Computed values

When a neutral Ta vacancy (V(Ta)) (site 1 of 3) in ordered Ta1.5Nb0.5O5 (space group Amm2) (supercell size: 28 atoms) is calculated with RPBE, the net spin magnetization integrated over the cell is 5 μ_B and the highest spin moment of any atom is 0.957 μ_B.
When Mg-site Al (Al(Mg)) (site 1 of 3) in Mg6SnZnO8 (space group C2/m) (8.33% Al-doped) is calculated with PBE+D3 (remark: doubtful: the moment doesn't fit the electron count, so bands are partly filled on this k-mesh), the net spin magnetization integrated over the cell is 0.510 μ_B and the highest spin moment of any atom is 0.116 μ_B.